Simulation summary

Within DFT-LDA, Sr$_2$IrPtGa$_4$ intermetallic [Amm2, #38] (+1.5% biaxial strain in the (001) plane) is found to have a density of states within about 0.2 eV of the Fermi level of 0.435 states/eV per atom. Within DFT (PBEsol), Nb3Mo2Ru [Cmmm] (+0.75% biaxial strain in the (001) plane) is found to have a volume of 16.1 Å³/atom. Within DFT (PBEsol), In$_6$GaBi intermetallic [P4/mmm, #123] (-3% biaxial strain in the (100) plane) is found to have a volume of 25.4 Å³/atom. Within DFT (PBEsol), Zr$_2$Ti$_2$Hg intermetallic [Cmmm, #65] (remark: without LO-TO splitting) is found to have a top optical phonon of 234 cm-1. Co2Ga2Se5 [P-3m1] was studied in DFT-LDA, where its theoretical band gap equals 0.00 eV. Ba$_2$CdSe$_2$F$_2$ [P-4m2, #115] (+2.4% shear strain between [100] and [001]) was studied in PET-MAD-S 1.6 (machine-learned potential), where its energy relative to the unstrained cell equals 1.434 meV/atom and its shear stress equals 0.757 GPa. Within HSE06 hybrid DFT, Ni$_3$Bi intermetallic [I4/mmm, #139] (remark: doubtful: it relaxed to a cell whose proportions differ from the given one's by over 8%) is found to have a theoretical band gap of 0.00 eV. Within r²SCAN+D3(BJ), InSe (indium monoselenide) [P6$_3$mc, #186] is found to have a volume of 29.6 Å³/atom.